DFT results

orthorhombic InS (010) grown on trigonal CaI2 (0001) by r2SCAN+rVV10 with HSE06 band edges → valence offset (film less substrate) 0.168 eV, conduction offset (film less substrate) -2.22 eV
tetragonal SmSF (001) grown on cubic Si (100), lattice match 2 by r2SCAN+rVV10 with HSE06 band edges (remark: 4f levels left out) → valence offset (film less substrate) -1.93 eV, conduction offset (film less substrate) -1.01 eV
Pa-3 SrN2O6(100) on Pca21 ZrO2(110) by r2SCAN+rVV10 with HSE06 band edges → valence offset (film less substrate) -2.24 eV, conduction offset (film less substrate) -1.96 eV
R-3m RbLuO2(10-11) on Pnma YScO3(100) by r2SCAN+rVV10 with HSE06 band edges → valence offset (film less substrate) 0.579 eV, conduction offset (film less substrate) -0.554 eV
R-3m NaTmS2(10-14) on Pm-3m SrTiO3(100) by r2SCAN+rVV10 with HSE06 band edges (remark: 4f levels left out) → valence offset (film less substrate) 1.76 eV, conduction offset (film less substrate) 1.59 eV
orthorhombic FeP2 (001) grown on orthorhombic Ta3N5 (001), lattice match 3 by r2SCAN+rVV10 with HSE06 band edges → valence offset (film less substrate) 0.799 eV, conduction offset (film less substrate) 0.179 eV
trigonal TiS2 (0001) grown on tetragonal MgF2 (110) by r2SCAN+rVV10 with HSE06 band edges → valence offset (film less substrate) 5.11 eV, conduction offset (film less substrate) -3.91 eV
tetragonal Cs2HgO2 (001) grown on rhombohedral NaRhO2 (10-14) by r2SCAN+rVV10 with HSE06 band edges → valence offset (film less substrate) -1.27 eV, conduction offset (film less substrate) -1.11 eV